At the scalar-relativistic r2SCAN level, a single gas-phase pair of neutral Rb atoms (minimum-energy electronic state among those found) shows an energy of the second-lowest electron configuration found relative to the lowest at r = 0.35 Å of 0.77 eV, an energy of the second-lowest electron configuration found relative to the lowest at r = 0.4 Å of 0.89 eV, an energy of the second-lowest electron configuration found relative to the lowest at r = 0.45 Å of 0.85 eV, an energy of the second-lowest electron configuration found relative to the lowest at r = 0.9 Å of 0.65 eV, an energy of the second-lowest electron configuration found relative to the lowest at r = 1 Å of 0.35 eV and an energy of the second-lowest electron configuration found relative to the lowest at r = 1.1 Å of 0.02 eV. At the scalar-relativistic r2SCAN level, a single gas-phase pair of neutral Pt and Bi atoms (minimum-energy electronic state among those found) shows an energy of the second-lowest electron configuration found relative to the lowest at r = 1.3 Å of 0.56 eV, an energy of the second-lowest electron configuration found relative to the lowest at r = 1.4 Å of 0.78 eV, an energy of the second-lowest electron configuration found relative to the lowest at r = 1.5 Å of 0.24 eV, an energy of the second-lowest electron configuration found relative to the lowest at r = 1.6 Å of 0.93 eV and an energy of the second-lowest electron configuration found relative to the lowest at r = 2.4 Å of 0.59 eV. According to scalar-relativistic r2SCAN, a single gas-phase pair of neutral Ni and Tc atoms (minimum-energy electronic state among those found) has an energy of the second-lowest electron configuration found relative to the lowest at r = 0.3 Å of 0.54 eV, an energy of the second-lowest electron configuration found relative to the lowest at r = 0.4 Å of 0.88 eV, an energy of the second-lowest electron configuration found relative to the lowest at r = 0.45 Å of 0.61 eV, an energy of the second-lowest electron configuration found relative to the lowest at r = 0.5 Å of 0.74 eV, an energy of the second-lowest electron configuration found relative to the lowest at r = 0.6 Å of 0.32 eV and an energy of the second-lowest electron configuration found relative to the lowest at r = 0.7 Å of 0.89 eV. At the scalar-relativistic r2SCAN level, a single gas-phase pair of neutral Ar and Sr atoms (minimum-energy electronic state among those found) shows an energy of the second-lowest electron configuration found relative to the lowest at r = 1.2 Å of 0.13 eV and an energy of the second-lowest electron configuration found relative to the lowest at r = 1.3 Å of 0.49 eV. According to scalar-relativistic r2SCAN, an isolated pair of neutral Si and In atoms (lowest electronic state found) has an energy of the second-lowest electron configuration found relative to the lowest at r = 1.1 Å of 0.70 eV, an energy of the second-lowest electron configuration found relative to the lowest at r = 1.2 Å of 0.97 eV, an energy of the second-lowest electron configuration found relative to the lowest at r = 1.8 Å of 0.58 eV, an energy of the second-lowest electron configuration found relative to the lowest at r = 2 Å of 0.09 eV and an energy of the second-lowest electron configuration found relative to the lowest at r = 2.2 Å of 0.59 eV. At the scalar-relativistic r2SCAN level, a single gas-phase pair of neutral Cu and Ru atoms (minimum-energy electronic state among those found) shows an energy of the second-lowest electron configuration found relative to the lowest at r = 1.2 Å of 0.70 eV, an energy of the second-lowest electron configuration found relative to the lowest at r = 1.3 Å of 0.78 eV, an energy of the second-lowest electron configuration found relative to the lowest at r = 1.4 Å of 0.34 eV, an energy of the second-lowest electron configuration found relative to the lowest at r = 1.5 Å of 0.09 eV, an energy of the second-lowest electron configuration found relative to the lowest at r = 1.6 Å of 0.02 eV and an energy of the second-lowest electron configuration found relative to the lowest at r = 1.8 Å of 0.05 eV. At the scalar-relativistic r2SCAN level, a single gas-phase pair of neutral Br and Kr atoms (minimum-energy electronic state among those found) shows an energy of the second-lowest electron configuration found relative to the lowest at r = 0.5 Å of 0.93 eV, an energy of the second-lowest electron configuration found relative to the lowest at r = 0.6 Å of 0.45 eV, an energy of the second-lowest electron configuration found relative to the lowest at r = 0.7 Å of 0.93 eV, an energy of the second-lowest electron configuration found relative to the lowest at r = 1 Å of 0.32 eV, an energy of the second-lowest electron configuration found relative to the lowest at r = 1.1 Å of 0.31 eV and an energy of the second-lowest electron configuration found relative to the lowest at r = 1.2 Å of 0.85 eV. At the scalar-relativistic r2SCAN level, a single gas-phase pair of neutral Mn and Sb atoms (minimum-energy electronic state among those found) shows an energy of the second-lowest electron configuration found relative to the lowest at r = 1 Å of 0.75 eV, an energy of the second-lowest electron configuration found relative to the lowest at r = 1.1 Å of 0.17 eV, an energy of the second-lowest electron configuration found relative to the lowest at r = 1.2 Å of 0.29 eV, an energy of the second-lowest electron configuration found relative to the lowest at r = 1.3 Å of 0.01 eV, an energy of the second-lowest electron configuration found relative to the lowest at r = 1.4 Å of 0.34 eV and an energy of the second-lowest electron configuration found relative to the lowest at r = 1.5 Å of 0.46 eV. At the scalar-relativistic r2SCAN level, a single gas-phase pair of neutral Nb and Mo atoms (minimum-energy electronic state among those found) shows an energy of the second-lowest electron configuration found relative to the lowest at r = 0.3 Å of 0.73 eV, an energy of the second-lowest electron configuration found relative to the lowest at r = 0.4 Å of 0.75 eV, an energy of the second-lowest electron configuration found relative to the lowest at r = 0.45 Å of 0.04 eV, an energy of the second-lowest electron configuration found relative to the lowest at r = 0.5 Å of 0.63 eV, an energy of the second-lowest electron configuration found relative to the lowest at r = 0.6 Å of 0.54 eV and an energy of the second-lowest electron configuration found relative to the lowest at r = 0.7 Å of 0.49 eV. According to scalar-relativistic r2SCAN, a single gas-phase pair of neutral Rb and Te atoms (minimum-energy electronic state among those found) has an energy of the second-lowest electron configuration found relative to the lowest at r = 0.3 Å of 0.48 eV, an energy of the second-lowest electron configuration found relative to the lowest at r = 0.35 Å of 0.51 eV, an energy of the second-lowest electron configuration found relative to the lowest at r = 0.4 Å of 0.19 eV, an energy of the second-lowest electron configuration found relative to the lowest at r = 0.5 Å of 0.03 eV, an energy of the second-lowest electron configuration found relative to the lowest at r = 0.6 Å of 0.53 eV and an energy of the second-lowest electron configuration found relative to the lowest at r = 0.7 Å of 0.44 eV. According to scalar-relativistic r2SCAN, an isolated pair of neutral Al and Cr atoms (lowest electronic state found) has an energy of the second-lowest electron configuration found relative to the lowest at r = 1 Å of 0.46 eV, an energy of the second-lowest electron configuration found relative to the lowest at r = 1.1 Å of 0.90 eV, an energy of the second-lowest electron configuration found relative to the lowest at r = 1.4 Å of 0.69 eV, an energy of the second-lowest electron configuration found relative to the lowest at r = 1.5 Å of 0.36 eV, an energy of the second-lowest electron configuration found relative to the lowest at r = 1.6 Å of 0.03 eV and an energy of the second-lowest electron configuration found relative to the lowest at r = 1.8 Å of 0.54 eV. At the scalar-relativistic r2SCAN level, a single gas-phase pair of neutral As and Os atoms (minimum-energy electronic state among those found) shows an energy of the second-lowest electron configuration found relative to the lowest at r = 0.35 Å of 0.16 eV, an energy of the second-lowest electron configuration found relative to the lowest at r = 0.4 Å of 0.72 eV, an energy of the second-lowest electron configuration found relative to the lowest at r = 0.45 Å of 0.89 eV, an energy of the second-lowest electron configuration found relative to the lowest at r = 0.5 Å of 0.66 eV, an energy of the second-lowest electron configuration found relative to the lowest at r = 1.1 Å of 0.67 eV and an energy of the second-lowest electron configuration found relative to the lowest at r = 1.3 Å of 0.79 eV.